Calculated properties

formula	space group	case	theory	remark	result
ordered Ge2.5Si0.5N4	R-3m	-1.2% strain applied along the [1-100] axis	PET-OMAD-S+D3(BJ) (machine-learned potential)	-	E_strained − E_unstrained 2.036 meV atom⁻¹; uniaxial stress σ (positive in tension) -5.484 GPa
AlGa5N6	P31m	-0.75% (0001) biaxial strain	DFT (PBE)	-	E_strained − E_unstrained 1.719 meV atom⁻¹; mean biaxial stress (tension positive) -3.158 GPa
NaCl-type AgCl	-	+0.75% strain applied along the [110] axis	MACE-MPA-0+D3(BJ) (machine-learned potential)	-	E_strained − E_unstrained 0.054 meV atom⁻¹; uniaxial stress σ (positive in tension) 0.108 GPa
Ni6FeMn	P4/mmm	-2.4% (110) biaxial strain	MEAM (force field)	-	E_strained − E_unstrained 14.03 meV atom⁻¹; mean biaxial stress (tension positive) -8.472 GPa
Ni2FeB3	C2/m	applied [100]–[010] shear of +0.75%	MACE-MPA-0 (machine-learned potential)	-	E_strained − E_unstrained 0.186 meV atom⁻¹; τ_shear 1.007 GPa
2H-AlCuO2	P63/mmc	+2.4% (0001) biaxial strain	PBEsol+D3	-	E_strained − E_unstrained 11.34 meV atom⁻¹; mean biaxial stress (tension positive) 7.470 GPa
CuAu-ordered GaAs0.5Sb0.5	-	+3% (001) biaxial strain	DFT (r2SCAN)	-	E_strained − E_unstrained 13.89 meV atom⁻¹; mean biaxial stress (tension positive) 2.766 GPa
Zn3S2Se	Imm2	-1% biaxial strain in the (010) plane	DFT (PBEsol)	-	E_strained − E_unstrained 1.929 meV atom⁻¹; mean biaxial stress (tension positive) -1.380 GPa
SnSSe	P3m1	+2.4% strain applied along the [1-100] axis	PET-MAD-S 1.6+D3(BJ) (machine-learned potential)	-	E_strained − E_unstrained 4.293 meV atom⁻¹; uniaxial stress σ (positive in tension) 2.291 GPa
CoPtNi	P3m1	-0.75% uniaxial strain along [11-20]	SevenNet-l3i5 (machine-learned potential)	-	E_strained − E_unstrained 0.366 meV atom⁻¹; uniaxial stress σ (positive in tension) -1.236 GPa
TiO2-II	Pbcn	-3% strain applied along the [010] axis	SevenNet-0 (machine-learned potential)	-	E_strained − E_unstrained 5.081 meV atom⁻¹; uniaxial stress σ (positive in tension) -5.239 GPa
Ir3Ti3GeSi2	P-6	+2% (0001) biaxial strain	PET-OMAD-S (machine-learned potential)	doubtful	E_strained − E_unstrained 12.72 meV atom⁻¹; mean biaxial stress (tension positive) 6.110 GPa
BaSrHfZrO6	P4/nmm	+1.5% shear strain between [001] and [110]	DFT (PBEsol)	-	E_strained − E_unstrained 0.824 meV atom⁻¹; τ_shear 1.225 GPa
ordered In0.125Ga0.75Al0.125N	Cm	-3% strain applied along the [100] axis	PET-OMAD-S (machine-learned potential)	-	E_strained − E_unstrained 9.510 meV atom⁻¹; uniaxial stress σ (positive in tension) -8.561 GPa
V2PtP2Br2	C2/m	uniaxial [100] strain of +2%, laterally clamped	SevenNet-l3i5 (machine-learned potential)	-	E_strained − E_unstrained 3.798 meV atom⁻¹; uniaxial stress σ (positive in tension) 3.059 GPa
rock-salt ScN	-	-1% (001) biaxial strain	DFT (PBEsol)	-	E_strained − E_unstrained 3.441 meV atom⁻¹; mean biaxial stress (tension positive) -5.075 GPa
PtHfSe2Te2	-	nanosheet, isotropic in-plane strain of +1.5%	rSCAN	-	E_strained − E_unstrained 3.911 meV atom⁻¹; average in-plane stress σ2D (+ tensile, − compressive) 1.084 N/m
Ge2SbGaTe5	P3m1	+2% biaxial strain in the (0001) plane, other dimensions held	vdW-DF-C09	-	E_strained − E_unstrained 7.819 meV atom⁻¹; mean biaxial stress (tension positive) 2.092 GPa
ordered Ba0.5Sr0.5ZrO3	Pmm2	-3% strain applied along the [001] axis	rigid-ion Morse (force field)	doubtful	E_strained − E_unstrained 16.91 meV atom⁻¹; uniaxial stress σ (positive in tension) -13.09 GPa
PdCa4O6	R-3c	-2.4% (0001) biaxial strain	PET-MAD-S 1.6 (machine-learned potential)	-	E_strained − E_unstrained 10.25 meV atom⁻¹; mean biaxial stress (tension positive) -5.630 GPa
ordered AlAs0.5P0.5	P-4m2	+3% strain applied along the [001] axis	GFN1-xTB (tight binding)	-	E_strained − E_unstrained 3.692 meV atom⁻¹; uniaxial stress σ (positive in tension) 1.922 GPa
ZnBi2O6	Pmn21	+2.4% uniaxial strain along [010]	MACE-MPA-0 (machine-learned potential)	doubtful	E_strained − E_unstrained 0.218 meV atom⁻¹; uniaxial stress σ (positive in tension) -0.705 GPa
SnSi3CGe3	Cm	-1.5% (010) biaxial strain	PET-OMAD-S (machine-learned potential)	-	E_strained − E_unstrained 3.967 meV atom⁻¹; mean biaxial stress (tension positive) -2.246 GPa
ordered Mg0.5Cd0.5Si0.5Ge0.5O3	R3	+1.5% (0001) biaxial strain	DFT (PBE)	-	E_strained − E_unstrained 5.913 meV atom⁻¹; mean biaxial stress (tension positive) 6.274 GPa